Simulation summary

orthorhombic Ga₄PAs₃ (space group Amm2), +2.4% uniaxial strain along [100] by PBE -> cell parameter a 4.117 angstrom, lattice constant b 8.039 angstrom, unit-cell edge length c 11.26 angstrom, mass per unit volume 4.766 g/cm3, average nearest-neighbor distance 2.445 angstrom, min. P–1NN distance 2.411 angstrom
CsKS (space group F-43m) by PET-OMAD-S+D3(BJ) (machine-learned potential) -> ΔHf -1.17 eV/atom
CuSb4AlTe8 (space group C2/m), -1% uniaxial strain along [010] by rev-vdW-DF2 -> elastic strain energy 0.403 meV/atom, applied uniaxial stress (σ > 0 for tension) -0.469 GPa
trigonal In₄PbTe₇ (space group P3̄m1) by PBE+D3(BJ) -> mass per unit volume 7.034 g/cm3, average nearest-neighbor distance 2.990 angstrom, cell parameter a 4.316 angstrom, unit-cell edge length c 22.82 angstrom, mean distance between the indium site and the 6 closest atoms 3.024 angstrom